{"formula": "CaTl2I4", "sg": "No. 12", "xc": "DFT-PBEsol", "shortest I–neighbor distance in the first coordination shell [Å]": 3.083, "distance from I to its farthest first-shell neighbor [Å]": 3.437}